Simulation summary

| crystal | symmetry | system | functional | remark | result | observed |
|---|---|---|---|---|---|---|
| ordered ZrTa0.5Nb2.5S6 | P1 | - | DD-RSH-CAM | - | calculated energy gap 0.98 eV | - |
| ordered Ge0.5Si3.5C | R3m | external pressure of 2 GPa | MACE-MPA-0 (machine-learned potential) | - | volume per atom 16.2 Å3/atom | - |
| ordered SrMnSn0.5Ge0.5 | Imma | - | PBEsol | not the ground state | enthalpy of formation -0.22 eV per atom | - |
| tin silicide SnSi5 | P3m1 | - | PBEsol | - | enthalpy of formation 0.10 eV per atom | - |
| HfTi2Te6 | P-31m | - | HSE06+D3(BJ) | without LO-TO splitting | highest phonon wavenumber at q = 0 (without LO–TO splitting) 285 cm⁻¹ | - |
| ordered BBr0.5I2.5 | Pm | external pressure of 2 GPa | PET-OMat-S+D3(BJ) (machine-learned potential) | - | volume per atom 31.4 Å3/atom | - |
| Y-Nb-Ru compound Y3NbRu4 | P4/mmm | - | PBEsol | without LO-TO splitting | highest phonon wavenumber at q = 0 (without LO–TO splitting) 258 cm⁻¹ | - |
| yttrium vanadium copper telluride YVCu2Te4 | P2/m | - | r2SCAN | - | D_calc 6.066 g/cm3; average distance from each atom to its closest neighbor 2.656 Å; unit-cell edge length a 6.846 Å; lattice constant b 4.257 Å; cell parameter along the c axis 7.310 Å; angle β between the conventional lattice vectors a and c 92.88 deg | - |
| GaAlS2Se | Cm | (100) plane strained biaxially by -0.5% | LDA | - | calculated E_g (direct) 1.748 eV | - |
| delta-AuSn | - | (0001) plane strained biaxially by -1.2% | HSE06 | without LO-TO splitting | highest phonon wavenumber at q = 0 (without LO–TO splitting) 149 cm⁻¹ | - |
| potassium metatantalate | Pm-3m | - | PBEsol | - | ⟨ε_∞⟩ 5.527; n_∞ (orientational average) 2.351; extraordinary minus ordinary refractive index 0.000 | electronic permittivity = 4.592, refractive index = 2.24 (cubic perovskite, at 633 nm, 298 K) |
| SbS2 | C2/m | - | rVV10 | - | enthalpy of formation -0.35 eV per atom | - |
| yttrium nickel silicide YNiSi | P-6m2 | - | r2SCAN | doubtful: it relaxed to a cell whose proportions differ from the given one's by over 8% | mean ρ_0 × λ over crystal directions 9.297 10⁻¹⁶ Ω m²; bulk resistivity × MFP, basal plane 7.860 10⁻¹⁶ Ω m²; c-axis resistivity scaling figure of merit (ρ_0λ) 14.65 10⁻¹⁶ Ω m²; ν_H 0.323; longitudinal acoustic velocity (polycrystalline average) 5.680 km/s; v_t (polycrystal) 2.905 km/s | - |
| 2H-carborundum | - | under +2.25% shear between [11-20] and [1-100] | PBEsol | - | ε(0) 10.7 | unstrained SiC (hexagonal, P63mc): static permittivity = 9.66 |
| Sc-Pt-Ga compound ScPtGa | P-6m2 | - | PBEsol | - | mean density of states in a window of roughly ±0.2 eV centred on E_F 0.579 states/eV per atom; mean magnitude of the group velocity on the Fermi surface 4.577 10⁵ m/s; isotropic shear modulus μ (Hill approximation) 50.10 GPa; Young's modulus (Voigt–Reuss–Hill average) 133.0 GPa; c11 266.3 GPa; c12 149.6 GPa | - |
| BaSrTiNbO6 | F-43m | - | HSE06 | - | mean density of states in a window of roughly ±0.2 eV centred on E_F 0.185 states/eV per atom | - |